interstitial O in a stack of amorphous Ta2O5 between TiN(001) electrodes with 5.2 more O per nm², 2.3 Å inside the electrode from interface 1, 8.6×10¹³ per cm² by DFT-PBEsol (remark: one site in one model; the defect moves or rebonds away from this site; includes a wider rearrangement of the stack; not checked against measurements) → defect formation energy, EF set by the metal electrode, μ from the total energy of the O2 molecule -0.01 eV
theta-Ni2Si, after r2SCAN structural relaxation by DFT-HSE06 (remark: the lattice has imaginary phonons at 295 K in one or more functionals) → average Fermi velocity 7.39 ×10⁵ m/s
bare TiN(100), reaction [C6H5N]H* + HfCl4 → [C6H5N]HfCl3* + HCl at a full inhibitor layer of aniline (bound by aniline → C6H6N* + ½ H2; 4.5 per nm²), less one molecule per cell,, 1.78 nm² cell, gas at 10 Pa by transition-state theory on optB88-vdW//r2SCAN+rVV10 (remark: not checked against measurements; from a constrained structure, not a true saddle; the products lie above the transition state; with estimated vibrations) → log10 of the forward rate constant from the adsorbed state (s⁻¹) at 250 °C 0.9
reaction SiH2I2(g) → 1/2 Si(s) + 1/2 SiI4(g) + H2(g) by optB88-vdW//rev-vdW-DF2 (remark: not checked against measurements) → ΔEel for the reaction -0.10 eV, Gibbs reaction energy at 200 °C, all gases at 1 bar each -0.27 eV, Gibbs reaction energy at 300 °C, all gases at 1 bar each -0.30 eV, Gibbs reaction energy at 400 °C, all gases at 1 bar each -0.34 eV
β-Si3N4(0001) covered with NH2 (6.0 nm⁻²) and NH (6.0 nm⁻²), band of the N-H stretch of hydrogen-bonded NH bonded to two Si (the higher in wavenumber of 2 such; one mode per cell) at the reacting site after the step N-H* + SiMe3Cl → N-SiMe2Cl* + CH4, cell area 1.5 nm² by r2SCAN+rVV10 (remark: not checked against measurements; the product may have lower forms) → integrated IR absorption intensity per cell, polarised along the surface normal 18 km/mol
first intermediate of Ge–O bond scission in Ge(OH)3-OGeH3 (GeO2 cluster model) by aqueous HF2⁻, 3 further explicit waters, etchant at 1 mol/L, associative path; at this point: adduct by B3LYP-D4/C-PCM → length of the Ge–O bond to the leaving group 1.874 Å, new Ge–F bond length 1.917 Å, angle θ between the newly formed bond and the bond to the leaving group (LG) 180 degrees
amorphous Al2O3 with 7.2 OH/nm², reaction Mo(MeCp)(CO)2(NO) → Mo(MeCp)(CO)(NO)* + CO (Mo(MeCp)(CO)2(NO) = dicarbonyl(methylcyclopentadienyl)(nitrosyl)molybdenum) at a full inhibitor layer of bis(dimethylamino)dimethylsilane (bound by SiMe2(NMe2)2 + H* → SiC4H12N* + C2H7N; 1.8 per nm²), 1.11 nm² supercell by rev-vdW-DF2//r2SCAN+rVV10 (remark: not checked against measurements; an unconfirmed saddle; one patch of a glass that a learned potential made; the slab has a lower form) → saddle-point energy relative to the isolated reactants 1.64 eV, activation barrier relative to the adsorbed state 2.17 eV, ETS(inhibited) − ETS(uninhibited), each at its best site 1.29 eV
hafnon (HfSiO4), interstitial hydrogen atom, net spin moment: 0 μB for charge +1, 1 μB for charge 0 by DFT-r2SCAN (remark: one charge is never the lowest (negative U); one vibration describes it poorly; from an extrapolated curve; such values missed their lab check) → mean number of phonons emitted (Huang–Rhys factor) on relaxing in charge state 0 from the charge +1 geometry 69